{"compound": "GaSrGeH", "space_group": "P3m1, #156", "method": "r2SCAN+rVV10", "magnetic moment [μB/atom]": 0.00}
{"compound": "LiSc2Os", "space_group": "Fm-3m", "system": "(111) surface, another cut", "method": "r2SCAN", "E_surf [J/m2]": 1.34}
{"compound": "Ir2MgY2 (001) surface", "space_group": "Immm, #71", "method": "r2SCAN", "E_surf [J/m2]": 1.38}
{"compound": "Zn16PoS15", "space_group": "I-43m", "system": "(321) surface", "method": "r2SCAN", "E_surf [J/m2]": 0.73}
{"compound": "AgBa2O2Br", "space_group": "R-3m, #166", "method": "r2SCAN+rVV10", "formation energy from the elements [eV/atom]": -2.17}
{"compound": "Co2CaSi2", "space_group": "I4/mmm, #139", "method": "r2SCAN+rVV10", "cell volume per atom [Å³ per atom]": 14.7}
{"compound": "GaSrSiH", "space_group": "P3m1, #156", "method": "HSE06", "calculated minimum direct energy gap [eV]": 1.72}
{"compound": "beta-Ga2O3", "system": "N substitutional on O", "method": "r2SCAN, against HSE06's band edges", "depth of the defect's deepest level from the nearer band edge [eV]": 1.74, "depth of the donor charge transition level from the CBM [eV]": 3.04, "dopant acceptor ionisation energy from the valence-band edge [eV]": 1.74}
{"compound": "In2RhBa (010) surface", "space_group": "Cmcm, #63", "method": "r2SCAN+rVV10", "E_surf [J/m2]": 0.83}
{"compound": "Ga27As26P", "space_group": "F-43m, #216", "method": "r2SCAN", "elastic shear modulus [GPa]": 48, "tensile modulus [GPa]": 118}
{"compound": "Zn16S15F", "space_group": "I-43m", "method": "r2SCAN", "elastic shear modulus [GPa]": 32, "tensile modulus [GPa]": 84}
{"compound": "AlSc3O", "space_group": "Pm-3m, #221", "method": "r2SCAN+rVV10", "formation energy from the elements [eV/atom]": -1.59}
{"compound": "Cu", "space_group": "Fm-3m", "method": "r2SCAN", "mass per unit volume [g/cm^3]": 9.22, "formation energy with respect to competing phases [meV atom⁻¹]": 0, "E_coh per atom [eV/atom]": 3.89, "density of states at the Fermi level [per eV per atom]": 0.28, "experiment": "density = 8960 kg/m³ (at STP), cohesive energy = 3.5 eV per atom (0 K)"}
{"compound": "AuLu8Na7S16", "space_group": "C2/m, #12", "system": "spin-paired calculation", "method": "HSE06", "mass per unit volume [g/cm^3]": 5.37}
{"compound": "Ca15BaS16", "space_group": "Im-3m, #229", "method": "r2SCAN", "formation energy from the elements [eV/atom]": -2.44}
{"compound": "Y2SbSe", "space_group": "P4/mmm, #123", "method": "r2SCAN+rVV10", "cell volume per atom [Å³ per atom]": 26.7}